Relaxed structures from a DFT study of Si substituting for Ni at the coincidence interface of Si-terminated NiSi2(111) with N-terminated TiN(111)

They can include metastable forms and reference structures, such as a clean host or a free molecule. Learned potentials proposed many of the starting structures, and made any amorphous part.

A periodic cell (N48Ni35Si73Ti36), relaxed in r2SCAN with the first 45 atoms held:
192
Lattice="9.52 3.2978 0 -7.616 6.5957 0 -0.0159 -0.3525 24.9285" pbc="T T T"
Ti 0.306 1.656 19.233
Ti 2.287 3.661 19.218
Ti -0.454 4.377 19.205
Ti -3.348 4.911 19.335
Ti -6.318 5.461 19.349
Ti 3.211 0.944 19.36
Ti -2.504 2.222 19.355
Ti 8.033 2.756 19.421
Ti 5.094 3.204 19.421
Ti 4.212 5.913 19.357
Ti 1.45 6.527 19.365
Ti -1.447 7.036 19.392
N 1.895 2.041 20.399
N -0.888 2.814 20.391
N 1.159 4.834 20.39
N 4.813 1.485 20.456
N 6.697 3.858 20.46
N -1.688 5.34 20.525
N 0.177 7.631 20.457
N 0.099 0.089 20.561
N -3.789 3.319 20.61
N 3.753 4.257 20.557
N -4.71 5.871 20.609
N 3.059 7.093 20.62
Si -4.98 4.329 21.495
Si 1.004 1.163 21.707
Si -1.187 4.036 21.697
Si 2.369 4.491 21.696
Si 6.536 4.207 22.139
Si 0.58 7.601 22.135
Si -3.011 7.752 22.138
Ni -3.132 3.182 22.677
Ni -4.908 6.486 22.681
Ni 2.627 6.594 22.68
Ni 0.74 3.223 22.897
Ni 8.427 3.162 22.915
Ni 4.562 3.312 22.918
Ni -1.251 6.493 22.939
Si -1.142 2.089 23.432
Si 2.664 2.154 23.442
Si 0.696 5.419 23.445
Si 6.453 2.124 23.494
Si -3.08 5.336 23.52
Si 4.481 5.473 23.521
Si 2.723 8.744 23.526
Si -3.094 3.583 0.053
Si -4.934 6.865 0.054
Si 2.658 6.931 0.055
Si 0.749 3.593 0.176
Si 4.526 3.644 0.193
Si 8.412 3.602 0.19
Si -1.181 6.846 0.205
Ni -1.196 2.513 0.898
Ni 2.662 2.45 0.899
Ni 6.453 2.497 0.894
Ni 0.778 5.821 0.898
Ni 4.534 5.842 0.945
Ni 2.689 9.1 0.948
Ni -3.083 5.758 0.956
Si 2.649 4.683 1.642
Si 0.735 1.413 1.658
Si -4.971 4.709 1.722
Si -1.146 4.702 1.658
Si 6.439 4.708 1.657
Si -3.064 7.977 1.683
Si 0.759 8.007 1.658
Si -1.18 2.522 3.225
Si 2.642 2.505 3.227
Si 6.442 2.514 3.233
Si 0.742 5.816 3.219
Si 4.548 5.846 3.244
Si 2.643 9.123 3.248
Si -3.09 5.812 3.259
Ni 2.65 4.705 3.945
Ni 0.717 1.434 3.981
Ni -4.988 4.745 4.043
Ni -1.159 4.723 3.979
Ni 6.444 4.717 3.971
Ni -3.08 8.016 4.022
Ni 0.729 8.011 3.976
Si 2.636 6.904 4.75
Si -3.07 3.614 4.751
Si 0.736 3.624 4.758
Si 4.562 3.643 4.781
Si 8.34 3.63 4.756
Si -1.174 6.9 4.77
Si -5.02 6.953 4.819
Si 2.662 4.737 6.285
Si -5.02 4.8 6.347
Si 0.705 8 6.3
Si 0.627 1.503 6.41
Si -1.181 4.667 6.375
Si 6.508 4.782 6.371
Si -3.104 8.054 6.356
Ni 8.324 3.556 7.013
Ni -3.148 3.68 6.99
Ni 0.789 3.693 7.016
Ni 2.63 6.92 7.032
Ni 4.567 3.674 7.068
Ni -1.206 6.92 7.059
Ni -5.036 7.009 7.133
Si 6.441 2.517 7.848
Si 0.664 5.842 7.835
Si -3.119 5.878 7.822
Si 2.604 9.154 7.848
Si 2.649 2.606 7.907
Si 4.525 5.862 7.97
Ni -1.173 2.52 8.323
Si -3.073 3.728 9.23
Si 8.311 3.607 9.338
Si 0.64 3.695 9.337
Si 2.411 6.998 9.289
Si 4.598 3.681 9.398
Si -1.283 6.983 9.483
Si -5.139 7.116 9.588
Ni 6.403 2.55 10.132
Ni 0.553 5.842 10.123
Ni -3.203 5.956 10.072
Ni 0.404 1.631 10.216
Ni 2.673 2.778 10.218
Ni 2.545 9.009 10.175
Si 2.964 5.058 10.415
Si -4.966 4.512 10.456
Si -1.508 2.716 10.733
Si 4.535 1.502 11.217
Si -1.433 5.068 11.327
Si 0.462 7.886 11.254
Si 6.694 4.181 11.525
Si 4.222 6.099 12.215
Si 0.416 1.611 12.341
Si 2.321 3.785 12.329
Si -6.233 5.459 12.313
N 4.771 1.554 13.002
N -1.76 5.344 13.044
N 0.188 7.677 13.021
N 3.042 7.147 13.129
N 0.24 0.007 13.162
N 1.909 2.222 13.17
N 6.753 3.805 13.194
N 3.802 4.411 13.167
N 1.16 4.778 13.21
N -4.807 5.95 13.234
N 5.652 6.438 13.205
N -0.759 2.551 13.263
Ti -0.185 5.96 14.149
Ti -3.095 6.475 14.131
Ti 6.428 2.055 14.211
Ti -2.162 3.708 14.206
Ti -1.231 0.984 14.416
Ti 3.656 2.616 14.367
Ti 5.467 4.807 14.387
Ti 1.615 8.171 14.382
Ti 1.734 0.507 14.529
Ti 0.678 3.268 14.492
Ti -4.938 4.334 14.489
Ti 2.602 5.468 14.492
N -0.576 4.352 15.544
N -3.355 4.866 15.55
N -1.486 7.05 15.472
N 3.331 1.003 15.591
N 0.39 1.568 15.647
N -2.476 2.111 15.584
N 7.991 2.656 15.594
N 5.173 3.177 15.587
N 2.333 3.768 15.627
N 1.329 6.555 15.586
N -6.268 5.435 15.652
N 4.21 5.962 15.657
Ti -1.822 5.429 16.738
Ti 4.851 1.55 16.829
Ti 2.01 2.121 16.849
Ti -0.885 2.663 16.826
Ti -3.737 3.207 16.846
Ti 1.035 4.916 16.819
Ti -4.621 5.963 16.846
Ti 0.116 7.632 16.837
Ti 0.088 -0.08 16.874
Ti 6.72 3.753 16.858
Ti 3.904 4.328 16.866
Ti 2.948 7.107 16.883
N 0.715 3.235 17.994
N -2.141 3.809 18.037
N 1.667 0.462 18.064
N -1.246 1.037 18.082
N 6.433 2.119 18.14
N 3.614 2.618 18.082
N -4.98 4.329 18.106
N 5.472 4.854 18.116
N 2.643 5.424 18.065
N -0.207 6.02 18.061
N -3.048 6.517 18.094
N 1.656 8.192 18.118

A periodic cell (N48Ni35Si73Ti36), relaxed in r2SCAN with the first 45 atoms held:
192
Lattice="9.52 3.2978 0 -7.616 6.5957 0 -0.0159 -0.3525 24.9285" pbc="T T T"
Ti 0.306 1.656 19.233
Ti 2.287 3.661 19.218
Ti -0.454 4.377 19.205
Ti -3.348 4.911 19.335
Ti -6.318 5.461 19.349
Ti 3.211 0.944 19.36
Ti -2.504 2.222 19.355
Ti 8.033 2.756 19.421
Ti 5.094 3.204 19.421
Ti 4.212 5.913 19.357
Ti 1.45 6.527 19.365
Ti -1.447 7.036 19.392
N 1.895 2.041 20.399
N -0.888 2.814 20.391
N 1.159 4.834 20.39
N 4.813 1.485 20.456
N 6.697 3.858 20.46
N -1.688 5.34 20.525
N 0.177 7.631 20.457
N 0.099 0.089 20.561
N -3.789 3.319 20.61
N 3.753 4.257 20.557
N -4.71 5.871 20.609
N 3.059 7.093 20.62
Si -4.98 4.329 21.495
Si 1.004 1.163 21.707
Si -1.187 4.036 21.697
Si 2.369 4.491 21.696
Si 6.536 4.207 22.139
Si 0.58 7.601 22.135
Si -3.011 7.752 22.138
Ni -3.132 3.182 22.677
Ni -4.908 6.486 22.681
Ni 2.627 6.594 22.68
Ni 0.74 3.223 22.897
Ni 8.427 3.162 22.915
Ni 4.562 3.312 22.918
Ni -1.251 6.493 22.939
Si -1.142 2.089 23.432
Si 2.664 2.154 23.442
Si 0.696 5.419 23.445
Si 6.453 2.124 23.494
Si -3.08 5.336 23.52
Si 4.481 5.473 23.521
Si 2.723 8.744 23.526
Si -3.1 3.576 0.052
Si -4.937 6.859 0.055
Si 2.652 6.925 0.054
Si 0.744 3.585 0.175
Si 4.523 3.638 0.192
Si 8.409 3.593 0.189
Si -1.188 6.838 0.206
Ni 2.66 2.447 0.901
Ni -1.202 2.504 0.893
Ni 6.451 2.491 0.898
Ni 0.772 5.81 0.898
Ni 4.525 5.835 0.947
Ni 2.687 9.091 0.948
Ni -3.091 5.746 0.957
Si 0.731 1.405 1.65
Si 2.643 4.675 1.645
Si -4.979 4.698 1.729
Si -1.152 4.692 1.654
Si 6.431 4.702 1.654
Si -3.068 7.964 1.677
Si 0.757 7.996 1.658
Si -1.191 2.507 3.218
Si 2.637 2.489 3.227
Si 6.434 2.499 3.235
Si 0.736 5.796 3.219
Si 4.533 5.827 3.246
Si 2.637 9.102 3.247
Si -3.102 5.786 3.26
Ni 0.708 1.417 3.963
Ni -1.167 4.704 3.973
Ni 2.641 4.688 3.956
Ni 6.429 4.708 3.969
Ni -3.083 7.985 4.013
Ni 0.725 7.989 3.975
Ni -5.003 4.718 4.057
Si 8.331 3.612 4.733
Si -3.073 3.605 4.753
Si 0.724 3.601 4.756
Si 4.552 3.611 4.761
Si -5.036 6.934 4.809
Si -1.177 6.876 4.772
Si 2.619 6.882 4.772
Si 2.643 4.705 6.296
Si -3.116 8.016 6.342
Si 0.691 7.973 6.303
Si 0.609 1.485 6.388
Si -1.187 4.648 6.375
Si -5.035 4.747 6.359
Si 6.464 4.761 6.359
Ni 4.545 3.615 7.043
Ni 8.281 3.55 6.979
Ni -3.149 3.668 7.003
Ni 0.765 3.667 7.014
Ni -1.202 6.887 7.065
Ni 2.604 6.877 7.074
Ni -5.067 6.973 7.115
Si 6.387 2.49 7.849
Si 4.54 5.792 7.845
Si -3.131 5.864 7.811
Si 2.546 9.086 7.772
Si 2.635 2.617 7.916
Si 0.671 5.794 7.893
Ni -1.167 2.557 8.327
Si 8.094 3.791 9.246
Si -3.051 3.721 9.277
Si 0.684 3.657 9.35
Si 2.522 6.711 9.424
Si -1.267 6.973 9.446
Si 4.539 3.68 9.495
Si -5.108 7.153 9.475
Ni 6.426 2.523 10.129
Ni 4.587 5.881 10.114
Ni -3.193 6.013 10.062
Ni 0.424 1.491 10.205
Ni 2.645 2.738 10.222
Ni 0.508 5.793 10.177
Si 2.243 9.069 10.211
Si -4.992 4.787 10.48
Si -1.435 2.692 10.754
Si 4.56 1.565 11.217
Si -1.479 5.062 11.332
Si 0.364 7.797 11.324
Si 6.505 4.313 11.447
Si 2.312 3.767 12.22
Si 0.438 1.583 12.336
Si 4.309 6.005 12.285
Si -6.119 5.423 12.402
N 4.774 1.569 13.003
N 0.289 -0.034 13.126
N 6.708 3.839 13.133
N 3.779 4.44 13.072
N -1.761 5.338 13.055
N 3.084 7.124 13.113
N 0.173 7.658 13.071
N 1.915 2.211 13.158
N -0.752 2.538 13.232
N 1.166 4.78 13.163
N -3.836 3.169 13.261
N -4.754 5.963 13.316
Ti 6.42 2.087 14.204
Ti -2.147 3.708 14.218
Ti -0.176 5.948 14.159
Ti -3.066 6.501 14.157
Ti -1.262 0.979 14.374
Ti 3.638 2.633 14.354
Ti 5.478 4.812 14.414
Ti 1.623 8.177 14.393
Ti 1.741 0.525 14.55
Ti 0.693 3.271 14.454
Ti -4.921 4.332 14.535
Ti 2.599 5.465 14.462
N -0.567 4.348 15.539
N -1.479 7.057 15.479
N 3.338 1.012 15.599
N 0.384 1.571 15.633
N -2.467 2.106 15.585
N 7.995 2.66 15.582
N 5.171 3.178 15.586
N 2.333 3.772 15.607
N -3.342 4.867 15.573
N 1.336 6.554 15.583
N -6.268 5.437 15.661
N 4.207 5.958 15.661
Ti 4.851 1.555 16.831
Ti 2.015 2.129 16.844
Ti -0.874 2.66 16.813
Ti 1.04 4.911 16.807
Ti -1.813 5.425 16.754
Ti 0.111 7.633 16.825
Ti 0.091 -0.079 16.871
Ti -3.73 3.197 16.859
Ti 6.729 3.749 16.853
Ti 3.904 4.331 16.863
Ti -4.624 5.965 16.861
Ti 2.949 7.101 16.883
N 0.714 3.237 17.992
N -2.135 3.807 18.039
N 1.665 0.468 18.065
N -1.244 1.036 18.079
N 6.436 2.119 18.139
N 3.613 2.619 18.083
N -4.979 4.327 18.108
N 5.473 4.848 18.116
N 2.643 5.422 18.064
N -0.201 6.02 18.059
N -3.043 6.52 18.096
N 1.657 8.193 18.115

A periodic cell (N48Ni35Si73Ti36), relaxed in r2SCAN with the first 45 atoms held:
192
Lattice="9.52 3.2978 0 -7.616 6.5957 0 -0.0159 -0.3525 24.9285" pbc="T T T"
Ti 0.306 1.656 19.233
Ti 2.287 3.661 19.218
Ti -0.454 4.377 19.205
Ti -3.348 4.911 19.335
Ti -6.318 5.461 19.349
Ti 3.211 0.944 19.36
Ti -2.504 2.222 19.355
Ti 8.033 2.756 19.421
Ti 5.094 3.204 19.421
Ti 4.212 5.913 19.357
Ti 1.45 6.527 19.365
Ti -1.447 7.036 19.392
N 1.895 2.041 20.399
N -0.888 2.814 20.391
N 1.159 4.834 20.39
N 4.813 1.485 20.456
N 6.697 3.858 20.46
N -1.688 5.34 20.525
N 0.177 7.631 20.457
N 0.099 0.089 20.561
N -3.789 3.319 20.61
N 3.753 4.257 20.557
N -4.71 5.871 20.609
N 3.059 7.093 20.62
Si -4.98 4.329 21.495
Si 1.004 1.163 21.707
Si -1.187 4.036 21.697
Si 2.369 4.491 21.696
Si 6.536 4.207 22.139
Si 0.58 7.601 22.135
Si -3.011 7.752 22.138
Ni -3.132 3.182 22.677
Ni -4.908 6.486 22.681
Ni 2.627 6.594 22.68
Ni 0.74 3.223 22.897
Ni 8.427 3.162 22.915
Ni 4.562 3.312 22.918
Ni -1.251 6.493 22.939
Si -1.142 2.089 23.432
Si 2.664 2.154 23.442
Si 0.696 5.419 23.445
Si 6.453 2.124 23.494
Si -3.08 5.336 23.52
Si 4.481 5.473 23.521
Si 2.723 8.744 23.526
Si -3.088 3.576 0.047
Si -4.929 6.856 0.052
Si 2.66 6.927 0.055
Si 0.759 3.59 0.171
Si 4.535 3.639 0.189
Si 8.425 3.598 0.187
Si -1.178 6.841 0.203
Ni 2.672 2.443 0.887
Ni -1.183 2.511 0.885
Ni 6.468 2.496 0.886
Ni -3.077 5.742 0.947
Ni 0.775 5.817 0.896
Ni 4.539 5.836 0.941
Ni 2.697 9.093 0.952
Si 0.745 1.41 1.648
Si 2.65 4.678 1.622
Si 6.452 4.708 1.641
Si -4.964 4.699 1.72
Si -1.142 4.693 1.662
Si -3.051 7.964 1.652
Si 0.768 8.001 1.662
Si -1.16 2.518 3.212
Si 2.659 2.493 3.208
Si 6.465 2.509 3.219
Si -3.076 5.79 3.248
Si 0.746 5.806 3.217
Si 4.559 5.837 3.235
Si 2.658 9.113 3.25
Ni 2.653 4.695 3.913
Ni 6.467 4.719 3.945
Ni 0.736 1.432 3.964
Ni -4.973 4.728 4.043
Ni -1.153 4.707 3.993
Ni -3.051 7.993 3.966
Ni 0.743 7.999 3.983
Si 4.574 3.623 4.7
Si 8.361 3.629 4.74
Si 2.65 6.884 4.742
Si -3.059 3.603 4.768
Si 0.753 3.616 4.761
Si -1.161 6.888 4.773
Si -4.993 6.95 4.779
Si 2.683 4.712 6.25
Si -5.001 4.781 6.341
Si 6.52 4.762 6.331
Si -3.075 8.027 6.293
Si 0.723 7.984 6.31
Si 0.663 1.506 6.394
Si -1.175 4.633 6.4
Ni 4.585 3.624 6.939
Ni -3.152 3.646 7.026
Ni 8.354 3.557 6.995
Ni 0.814 3.689 7.023
Ni 2.65 6.875 7.021
Ni -1.202 6.894 7.067
Ni -5.001 7.017 7.067
Si 6.418 2.53 7.776
Si 0.687 5.821 7.832
Si -3.138 5.883 7.838
Si 2.654 9.112 7.786
Si 2.696 2.625 7.894
Si 4.564 5.8 7.971
Ni -1.102 2.592 8.328
Si 8.393 3.715 9.269
Si -2.965 3.797 9.259
Si 4.607 3.771 9.339
Si 2.521 6.859 9.291
Si 0.758 3.754 9.381
Si -1.294 7.007 9.457
Si -5.03 7.218 9.516
Ni 6.462 2.611 10.025
Ni -6.74 5.73 10.077
Ni 0.592 5.927 10.143
Ni -3.189 5.957 10.097
Ni 0.513 1.649 10.19
Ni 2.767 2.844 10.166
Si 4.504 7.412 10.424
Si 0.721 8.168 10.573
Si -1.41 2.688 10.737
Si 4.598 1.565 11.187
Si -1.435 5.068 11.333
Si 6.597 4.231 11.509
Si 4.833 5.638 11.979
Si 2.417 3.737 12.169
Si 0.411 1.633 12.328
Si -6.28 5.492 12.264
Si 1.266 6.521 12.273
N 4.795 1.565 12.984
N 3.833 4.471 13.024
N 1.241 4.9 13.042
N 2.784 7.206 13.036
N 0.218 0.034 13.133
N 1.912 2.264 13.14
N -1.742 5.33 13.068
N 6.774 3.776 13.204
N -4.841 5.917 13.183
N 0.175 7.531 13.219
N -0.75 2.579 13.267
N -3.82 3.15 13.263
Ti -3.136 6.473 14.111
Ti 6.439 2.04 14.175
Ti -2.158 3.714 14.221
Ti 3.649 2.612 14.343
Ti -1.24 0.995 14.407
Ti -4.981 4.313 14.421
Ti 5.494 4.806 14.45
Ti -0.297 5.94 14.375
Ti 1.728 0.523 14.496
Ti 0.703 3.3 14.461
Ti 2.67 5.46 14.483
Ti 1.62 8.225 14.485
N -3.395 4.856 15.531
N -1.517 7.053 15.517
N 3.331 1.007 15.567
N 0.401 1.596 15.627
N -2.469 2.112 15.602
N 7.971 2.676 15.624
N 5.172 3.167 15.585
N 2.348 3.781 15.594
N -0.583 4.329 15.586
N -6.264 5.445 15.641
N 1.353 6.553 15.622
N 4.218 5.971 15.653
Ti 4.853 1.543 16.821
Ti 2.027 2.137 16.821
Ti -0.883 2.682 16.812
Ti -3.746 3.205 16.834
Ti 1.049 4.907 16.828
Ti -1.837 5.41 16.772
Ti -4.645 5.974 16.819
Ti 0.094 -0.069 16.877
Ti 6.73 3.749 16.871
Ti 3.889 4.337 16.859
Ti 2.96 7.105 16.884
Ti 0.112 7.645 16.876
N 0.719 3.231 17.994
N -2.149 3.801 18.046
N 1.673 0.475 18.06
N -1.243 1.04 18.083
N 3.615 2.62 18.077
N -4.98 4.336 18.103
N 5.468 4.856 18.115
N 2.647 5.427 18.069
N -0.21 6.014 18.062
N -3.058 6.518 18.091
N 1.662 8.201 18.12
N 6.429 2.119 18.152

A periodic cell (N48Ni36Si72Ti36), relaxed in r2SCAN with the first 45 atoms held:
192
Lattice="9.52 3.2978 0 -7.616 6.5957 0 -0.0159 -0.3525 24.9285" pbc="T T T"
Ti 0.306 1.656 19.233
Ti 2.287 3.661 19.218
Ti -0.454 4.377 19.205
Ti -3.348 4.911 19.335
Ti -6.318 5.461 19.349
Ti 3.211 0.944 19.36
Ti -2.504 2.222 19.355
Ti 8.033 2.756 19.421
Ti 5.094 3.204 19.421
Ti 4.212 5.913 19.357
Ti 1.45 6.527 19.365
Ti -1.447 7.036 19.392
N 1.895 2.041 20.399
N -0.888 2.814 20.391
N 1.159 4.834 20.39
N 4.813 1.485 20.456
N 6.697 3.858 20.46
N -1.688 5.34 20.525
N 0.177 7.631 20.457
N 0.099 0.089 20.561
N -3.789 3.319 20.61
N 3.753 4.257 20.557
N -4.71 5.871 20.609
N 3.059 7.093 20.62
Si -4.98 4.329 21.495
Si 1.004 1.163 21.707
Si -1.187 4.036 21.697
Si 2.369 4.491 21.696
Si 6.536 4.207 22.139
Si 0.58 7.601 22.135
Si -3.011 7.752 22.138
Ni -3.132 3.182 22.677
Ni -4.908 6.486 22.681
Ni 2.627 6.594 22.68
Ni 0.74 3.223 22.897
Ni 8.427 3.162 22.915
Ni 4.562 3.312 22.918
Ni -1.251 6.493 22.939
Si -1.142 2.089 23.432
Si 2.664 2.154 23.442
Si 0.696 5.419 23.445
Si 6.453 2.124 23.494
Si -3.08 5.336 23.52
Si 4.481 5.473 23.521
Si 2.723 8.744 23.526
Si -3.086 3.562 0.049
Si -4.928 6.842 0.055
Si 2.662 6.911 0.058
Si 0.758 3.574 0.173
Si 4.537 3.622 0.192
Si 8.427 3.581 0.189
Si -1.176 6.825 0.205
Ni 2.67 2.426 0.892
Ni -1.183 2.492 0.891
Ni 6.471 2.479 0.893
Ni -3.077 5.726 0.95
Ni 0.778 5.799 0.902
Ni 4.544 5.817 0.947
Ni 2.699 9.073 0.955
Si 2.654 4.659 1.629
Si 0.745 1.388 1.653
Si -4.961 4.678 1.728
Si -1.142 4.674 1.663
Si 6.455 4.687 1.656
Si -3.05 7.947 1.656
Si 0.77 7.981 1.67
Si -1.159 2.484 3.22
Si 2.659 2.46 3.215
Si 6.47 2.479 3.23
Si 0.751 5.774 3.225
Si 4.566 5.803 3.246
Si -3.074 5.761 3.252
Si 2.662 9.075 3.256
Ni 2.66 4.662 3.923
Ni 0.735 1.389 3.971
Ni -1.151 4.674 3.991
Ni 6.474 4.684 3.971
Ni -3.05 7.964 3.97
Ni 0.75 7.965 3.996
Ni -4.968 4.694 4.053
Si 4.58 3.59 4.723
Si -3.053 3.569 4.784
Si 0.755 3.577 4.752
Si 8.364 3.588 4.766
Si 2.657 6.848 4.759
Si -4.988 6.914 4.789
Si -1.161 6.854 4.774
Si 2.687 4.665 6.266
Si 0.729 7.932 6.329
Si -3.071 7.985 6.301
Si 0.661 1.441 6.406
Si -1.174 4.594 6.397
Si -4.995 4.731 6.356
Si 6.532 4.718 6.371
Ni 8.358 3.493 7.03
Ni -3.142 3.605 7.042
Ni 0.808 3.624 7.002
Ni 4.591 3.578 6.968
Ni 2.66 6.822 7.039
Ni -1.203 6.848 7.062
Ni -4.994 6.969 7.076
Si 6.422 2.475 7.814
Si 0.689 5.76 7.82
Si 2.665 9.054 7.808
Si 2.691 2.576 7.903
Si -3.128 5.842 7.854
Si 4.571 5.752 7.994
Ni -1.121 2.504 8.33
Si 8.415 3.59 9.333
Si 0.721 3.66 9.339
Si -2.97 3.761 9.283
Si 2.488 6.79 9.336
Si 4.629 3.704 9.38
Si -1.28 6.949 9.458
Si -5.025 7.18 9.537
Ni 6.492 2.535 10.068
Ni -6.729 5.68 10.083
Ni 0.561 5.787 10.074
Ni -3.175 5.934 10.112
Ni 0.506 1.586 10.194
Ni 2.744 2.819 10.178
Si 4.478 7.355 10.426
Si -1.411 2.643 10.746
Si 0.742 7.998 10.697
Si 4.606 1.543 11.216
Si -1.378 5.041 11.34
Si 6.584 4.198 11.52
Si 4.817 5.625 11.993
Si 2.358 3.759 12.177
Si 0.415 1.602 12.332
Si -6.22 5.458 12.286
Ni 1.227 6.555 12.298
N 4.768 1.571 13.014
N 3.811 4.464 13.014
N 0.228 0.005 13.129
N 1.915 2.224 13.142
N 1.179 4.775 13.114
N -1.761 5.322 13.06
N 6.751 3.793 13.23
N -4.799 5.954 13.202
N 2.952 7.249 13.168
N -0.757 2.549 13.265
N -3.808 3.142 13.266
N 0.058 7.639 13.277
Ti -3.13 6.465 14.125
Ti 6.417 2.053 14.191
Ti -2.15 3.706 14.22
Ti -0.247 5.957 14.255
Ti -1.247 0.99 14.419
Ti 3.613 2.628 14.355
Ti 0.707 3.296 14.445
Ti -4.969 4.316 14.436
Ti 2.628 5.522 14.381
Ti 1.603 8.191 14.39
Ti 1.728 0.519 14.507
Ti 5.473 4.825 14.464
N -3.377 4.867 15.539
N -1.509 7.053 15.521
N 3.329 1.008 15.574
N 0.398 1.587 15.634
N -2.471 2.114 15.607
N 7.982 2.679 15.629
N 5.159 3.178 15.6
N 2.342 3.793 15.589
N -0.571 4.344 15.561
N 4.192 5.971 15.639
N 1.339 6.559 15.593
N -6.272 5.452 15.654
Ti 4.842 1.558 16.832
Ti 2.019 2.121 16.828
Ti -0.882 2.67 16.823
Ti -3.741 3.219 16.834
Ti 1.05 4.907 16.81
Ti -1.831 5.415 16.774
Ti -4.626 5.978 16.836
Ti 0.092 -0.065 16.887
Ti 6.711 3.763 16.885
Ti 3.886 4.345 16.866
Ti 2.955 7.106 16.873
Ti 0.11 7.646 16.864
N 0.717 3.234 17.991
N -2.142 3.804 18.044
N 1.67 0.47 18.063
N -1.246 1.037 18.085
N 3.606 2.627 18.079
N -4.981 4.338 18.103
N 5.461 4.864 18.117
N 2.64 5.435 18.067
N -0.204 6.014 18.059
N -3.052 6.52 18.092
N 1.661 8.196 18.117
N 6.427 2.122 18.151
